Simulation summary

solid Al(C7H13N2)(Me)2 (C7H13N2 has SMILES CN=C(C)C=C(C)[N-]C), molecular crystal, space group Pmmn, 2 formula units per primitive cell; r²SCAN+rVV10//rev-vdW-DF2 (remark: the same calculation in rev-vdW-DF2 missed its lab check on differences between like compounds); static sublimation energy (no vibrations): 108.1 kJ/mol; sublimation enthalpy at 298 K: 103.0 kJ/mol
solid C3H6F5NOSi (SMILES C[N+]1(C)O[Si-]1(F)(F)C(F)(F)F), Pnma molecular crystal, 4 f.u. per primitive cell; rev-vdW-DF2 (remark: this method missed its lab check on differences between like compounds; the molecule's bonding changes as it leaves the crystal; this functional's sublimation energies depend on the pseudopotentials); static sublimation energy (no vibrations): 72.5 kJ/mol; sublimation enthalpy at 298 K: 67.4 kJ/mol; energy to separate the crystal into unrelaxed molecules: 78.3 kJ/mol; energy change of a free molecule on relaxing from its shape in the crystal: -5.8 kJ/mol
solid Ru(C10H14)(acac)2 (C10H14 has SMILES CC1=CCC2C=CCC1C2), crystal of discrete molecules packed in P21/c, 4 f.u. in the primitive cell; r²SCAN+rVV10//rev-vdW-DF2 (remark: the same calculation in rev-vdW-DF2 missed its lab check on differences between like compounds); static sublimation energy (no vibrations): 138.8 kJ/mol; sublimation enthalpy at 298 K (estimated as the static energy minus 2RT): 133.9 kJ/mol
solid Al(iPr-guan)2Cl, crystal of discrete molecules packed in P21/c, 4 f.u. in the primitive cell; r²SCAN-D4//rev-vdW-DF2 (remark: the same calculation in rev-vdW-DF2 missed its lab check on differences between like compounds); static sublimation energy (no vibrations): 129.2 kJ/mol; sublimation enthalpy at 298 K (estimated as the static energy minus 2RT): 124.2 kJ/mol; D4 dispersion part of the static sublimation energy: 84.0 kJ/mol
solid W(C5Me5)(CH2SiMe3)O2 (CH2SiMe3 has SMILES C[Si](C)(C)[CH2-]), molecular crystal, space group Pnma, 4 formula units per primitive cell; r²SCAN-D4//rev-vdW-DF2 (remark: the same calculation in rev-vdW-DF2 missed its lab check on differences between like compounds); static sublimation energy (no vibrations): 115.6 kJ/mol; sublimation enthalpy at 298 K (estimated as the static energy minus 2RT): 110.7 kJ/mol; D4 dispersion part of the static sublimation energy: 71.3 kJ/mol
sublimation 1/2 Ga2(C8H15N2)2(Et)4(s) → GaC12H25N2(g) (C8H15N2 has SMILES CCC(C)N=C1CCC[N-]1), molecular crystal, P21/c symmetry, primitive-cell Z = 2, hypothetical structure with the Al analogue as template; rev-vdW-DF2 (remark: this method missed its lab check on differences between like compounds; this functional's sublimation energies depend on the pseudopotentials); static sublimation energy (no vibrations): 125.9 kJ/mol; sublimation enthalpy at 298 K: 120.3 kJ/mol
solid C12H32N4Si (SMILES CC(C)N[Si](NC(C)C)(NC(C)C)NC(C)C), molecular crystal, space group C2, 1 formula unit per primitive cell; r²SCAN-D4//rev-vdW-DF2 (remark: the same calculation in rev-vdW-DF2 missed its lab check on differences between like compounds); static sublimation energy (no vibrations): 122.3 kJ/mol; sublimation enthalpy at 298 K: 116.5 kJ/mol; D4 dispersion part of the static sublimation energy: 71.3 kJ/mol
solid Rh(C5H6ClO2)3 (C5H6ClO2 has SMILES CC(=O)C(Cl)=C(C)[O-]), molecular crystal, space group C2/c, 2 formula units per primitive cell, hypothetical packing copied from the Fe analogue; PBE0-D4//rev-vdW-DF2 (remark: the same calculation in rev-vdW-DF2 missed its lab check on differences between like compounds); static sublimation energy (no vibrations): 130.3 kJ/mol; sublimation enthalpy at 298 K (estimated as the static energy minus 2RT): 125.4 kJ/mol; D4 dispersion part of the static sublimation energy: 160.6 kJ/mol
solid Ru(C14H15)(C5Me5) (C14H15 has SMILES Cc1c2c(c(C)[c-]3cccc13)CCC2), crystal of discrete molecules packed in P$\bar{1}$, 2 f.u. in the primitive cell; rev-vdW-DF2 (remark: this method missed its lab check on differences between like compounds; this functional's sublimation energies depend on the pseudopotentials); static sublimation energy (no vibrations): 137.2 kJ/mol; sublimation enthalpy at 298 K (estimated as the static energy minus 2RT): 132.2 kJ/mol; energy to separate the crystal into unrelaxed molecules: 140.2 kJ/mol; energy change of a free molecule on relaxing from its shape in the crystal: -3.0 kJ/mol
the sublimation 1/2 Sb2Cl10(s) → Cl5Sb(g) (SMILES [Cl][Sb-]1([Cl])([Cl])([Cl])[Cl+][Sb-]([Cl])([Cl])([Cl])([Cl])[Cl+]1), molecular crystal, space group P21/c, 4 formula units per primitive cell; PBE0-D4//rev-vdW-DF2 (remark: the same calculation in rev-vdW-DF2 missed its lab check on differences between like compounds); static sublimation energy (no vibrations): 71.9 kJ/mol; sublimation enthalpy at 298 K: 67.0 kJ/mol
sublimation 1/2 Ga2(NMe2)4(Me)2(s) → GaC5H15N2(g), molecular solid with P21/c symmetry, 4-formula-unit primitive cell, idealized ordered version of a disordered crystal; r²SCAN-D4//rev-vdW-DF2 (remark: the same calculation in rev-vdW-DF2 missed its lab check on differences between like compounds); static sublimation energy (no vibrations): 141.1 kJ/mol; sublimation enthalpy at 298 K: 135.9 kJ/mol
sublimation 1/2 Ti2(C6H18N4Si)2(NMe2)4(s) → TiC10H30N6Si(g) (C6H18N4Si has SMILES CN(C)[Si]([N-2])(N(C)C)N(C)C), molecular crystal, space group P$\bar{1}$, Z = 1 in the primitive cell; rev-vdW-DF2 (remark: this method missed its lab check on differences between like compounds; this functional's sublimation energies depend on the pseudopotentials); static sublimation energy (no vibrations): 303.5 kJ/mol; sublimation enthalpy at 298 K: 299.4 kJ/mol